DFT results

Compound; System; Theory; Remark; Result
sapphire (Al2O3); Cu-for-Al substitution (CuAl), charge -2, atom: Al with 6 O at 1.86 to 1.96 Å, 3.0 Å from the defect; PBEsol ΔSCF on r2SCAN geometries; such values missed their lab check, which had only other elements; ΔE_B(Al 2p) relative to the perfect crystal -1.24 eV
Si; Al-Zn pair (AlSi–ZnSi), charge -1, atom: Al with 3 Si at 2.41 Å and 1 Zn at 2.75 Å, part of the defect; HSE06 ΔSCF on r2SCAN geometries; "such values missed their lab check, which had only other elements; one k-point can split like atoms by about 0.3 eV; less sure, as charge may have moved towards the hole"; Al 2p BE shift referenced to the aluminum-on-silicon defect with charge -1 1.07 eV